Task: estimate the DFT (r2SCAN) result for HfNb5Mo4 in R-3m.
Answer: density 9.88 g/cm³, cohesive energy 6.20 eV/atom and states at Fermi level 0.644 per eV per atom

Task: estimate the DFT (r2SCAN) result for AcSb in Fm-3m, #225.
Answer: density 7.35 g/cm³ and cohesive energy 4.55 eV/atom

Q: What does DFT (PBEsol) give for Os2TaGa in Fm-3m, #225?
A: The density is 17.77 g/cm³, the energy above competing phases is -62 meV/atom and the states at Fermi level is 0.06 per eV per atom.

Q: What does DFT (r2SCAN) give for Cs3Bi2V3O12 in C2/c, #15?
A: The density is 5.35 g/cm³, the energy above competing phases is -4 meV/atom and the cohesive energy is 4.99 eV/atom.

Task: estimate the vdW-DF-cx result for Bi2MgTe4 in R-3m, #166.
Answer: density 6.97 g/cm³ and energy above competing phases 9 meV/atom

Q: What does DFT (PBEsol) give for Pt3Cu2Al2 in I4/mmm?
A: The density is 13.45 g/cm³, the energy above competing phases is 60 meV/atom and the states at Fermi level is 0.34 per eV per atom.

Q: What does r2SCAN+U give for Co4SiO8 in F-43m, #216?
A: The density is 5.38 g/cm³.

Task: estimate the DFT (r2SCAN) result for Hf3Co2Cu2Bi4 in P-4m2, #115.
Answer: density 11.44 g/cm³, energy above competing phases 61 meV/atom and cohesive energy 4.31 eV/atom

Task: estimate the r2SCAN+rVV10 result for monoclinic ZnAs2.
Answer: density 5.20 g/cm³, energy above competing phases -72 meV/atom and cohesive energy 2.80 eV/atom
When ZnAs2 (P21/c) is measured, the density is 5.08 g/cm³.

Q: What does DFT (PBEsol) give for SrNd3Te4 in Pm-3m, #221?
A: The density is 6.76 g/cm³, the energy above competing phases is 26 meV/atom and the states at Fermi level is 0.50 per eV per atom.

Task: estimate the vdW-DF-cx result for Y3Te4 in R-3m.
Answer: density 5.82 g/cm³, energy above competing phases 93 meV/atom and states at Fermi level 0.26 per eV per atom

Q: What does DFT (r2SCAN) give for Rb2TaNbO6 in R3m, #160?
A: The density is 6.66 g/cm³ and the cohesive energy is 6.06 eV/atom.

Q: What does r2SCAN+rVV10 give for Ni2AlTe in P4/nmm, #129?
A: The density is 6.70 g/cm³, the energy above competing phases is 65 meV/atom, the cohesive energy is 4.41 eV/atom and the states at Fermi level is 0.71 per eV per atom.

Q: What does r2SCAN+rVV10 give for ThRhPt2 in P4/mmm, #123 (no spin)?
A: The density is 16.71 g/cm³, the cohesive energy is 7.08 eV/atom and the states at Fermi level is 0.661 per eV per atom.

Q: What does r2SCAN+rVV10 give for Mg4BeSe5 in I-4, #82?
A: The density is 3.47 g/cm³, the energy above competing phases is 45 meV/atom and the cohesive energy is 3.79 eV/atom.

Task: estimate the DFT (r2SCAN) result for A15 V3Si.
Answer: density 5.87 g/cm³, energy above competing phases -38 meV/atom, cohesive energy 5.16 eV/atom and states at Fermi level 1.21 per eV per atom
Experimentally, it has a density of 5.62 g/cm³.